DFT results

Task: estimate the PBEsol result for MoMnFeAl [No. 99] (+2.4% (100) biaxial strain).
Answer: lowest optical phonon at the zone centre (negative if imaginary) 104.6 cm⁻¹

Q: What does r2SCAN give for MoCo2 [Cmcm] (remark: without LO-TO splitting)?
A: The highest zone-center phonon frequency is 291 cm-1.

Task: estimate the PBEsol result for CaYC$_{4}$ [No. 65] (+3% strain applied along the [001] axis).
Answer: density of states within about 0.2 eV of the Fermi level 0.153 states/eV per atom, energy relative to the unstrained cell 6.054 meV/atom and uniaxial stress, positive in tension 4.297 GPa

Q: What does WC give for MgRuAl [Pmmm]?
A: The net magnetic moment is 0.07 μB/atom.

Q: What does TM give for Co$_{2}$HfSi$_{2}$ [No. 139] (+1.5% (100) biaxial strain)?
A: The volume is 13.2 Å³/atom.

Task: estimate the PBEsol result for Sn2CSi5 [Cmm2].
Answer: bulk modulus 87 GPa

Q: What does SOGGA give for ordered Cd$_{0.25}$Zn$_{0.75}$S$_{0.75}$Se$_{0.25}$ [No. 160]?
A: The calculated smallest direct gap is 1.319 eV.

Task: estimate the r2SCAN result for Sc2InAlN4 [Cmmm] (-1% biaxial strain in the (100) plane).
Answer: lattice constant a 6.329 Å, lattice constant b 8.842 Å, lattice constant c 3.098 Å, density 5.513 g/cm³, mean distance to the nearest neighbour 2.161 Å and shortest distance from Sc to its first shell of neighbours 2.215 Å

Q: What does LDA give for C [Fd-3m] (+2.4% biaxial strain in the (110) plane)?
A: The calculated smallest direct gap is 4.965 eV.
Measurements on unstrained C (diamond, Fd-3m) find a smallest direct gap of 7.5 eV (approximate).

Task: estimate the LDA result for BaAgZnAs$_{2}$ [No. 119].
Answer: density of states within about 0.2 eV of the Fermi level 0.385 states/eV per atom

Task: estimate the r2SCAN result for Nb3VFe4Sb4 [P-43m].
Answer: mean electron effective mass 0.43 m_e

Task: estimate the LDA result for RhAl$_{3}$ [No. 63] (remark: doubtful: it includes the strain energy of another functional's geometry).
Answer: formation energy -0.66 eV/atom

Task: estimate the r2SCAN result for ordered Mg$_{0.25}$Hg$_{0.25}$Zn$_{0.5}$Te [No. 121].
Answer: lowest optical phonon at the zone centre (negative if imaginary) 36.75 cm⁻¹, mean lattice thermal conductivity at 300 K 2.461 W/(m K), lattice thermal conductivity across the c axis at 300 K 2.617 W/(m K), lattice thermal conductivity along the c axis at 300 K 2.150 W/(m K) and mean lattice thermal conductivity at 300 K with a single isotope of each element 2.497 W/(m K)

Task: estimate the r2SCAN result for Mg3ZnO4 [Pm-3m] (at 5 GPa).
Answer: lattice constant a 4.181 Å, density 4.597 g/cm³, mean distance to the nearest neighbour 2.090 Å, shortest distance from Mg to its first shell of neighbours 2.090 Å, longest distance from Mg to its first shell of neighbours 2.090 Å and change in volume -2.654 %

Task: estimate the PBEsol result for Ti2CP [P63/mmc].
Answer: formation energy -1.11 eV/atom

Q: What does PBEsol give for AuSnBi [No. 156]?
A: The lowest optical phonon at the zone centre (negative if imaginary) is 79.94 cm⁻¹.

Q: What does rev-vdW-DF2 give for ordered LaRuSi$_{0.75}$Ge$_{0.25}$ [No. 107]?
A: The calculated band gap is 0.00 eV.

Task: estimate the r2SCAN result for CaY2SnO [P4/mmm].
Answer: density 5.397 g/cm³, mean distance to the nearest neighbour 2.580 Å, lattice constant a 4.762 Å, lattice constant c 4.784 Å and mean distance from the O site to its 6 nearest neighbours 2.385 Å

Task: estimate the PBEsol result for AuAg$_{5}$ [No. 123].
Answer: resistivity from phonons at 300 K (in the basal plane) 1.928 μΩ cm, resistivity from phonons at 300 K (along c) 2.274 μΩ cm, electron-phonon coupling constant λ 0.134 and electrons' mean free path at 300 K 45.42 nm

Task: estimate the r2SCAN result for ScPt$_{2}$Ni [No. 65].
Answer: net magnetic moment 0.16 μB/atom

Task: estimate the MACE-MPA-0 (machine-learned potential) result for Fe$_{4}$Co$_{5}$ [No. 139] (constrained to the Fe$_{4}$Pd$_{5}$ lattice).
Answer: lowest optical phonon at the zone centre (negative if imaginary) 90.00 cm⁻¹

Q: What does PBEsol give for TlTaF$_{6}$ [No. 148]?
A: The lattice constant a is 6.649 Å, the lattice constant c is 16.29 Å, the density is 3.987 g/cm³ and the mean distance to the nearest neighbour is 2.020 Å.

Task: estimate the PET-MAD-S 1.6 (machine-learned potential) result for Sr$_{2}$CaSnTe$_{2}$Se$_{2}$ [No. 10].
Answer: bulk modulus 42 GPa

Q: What does WC give for Fe$_{2}$CoGa [No. 216]?
A: The net magnetic moment is 1.39 μB/atom.
In the lab, Fe2CoGa (L2_1, Fm-3m) shows a saturation moment per atom of 1.27 μB.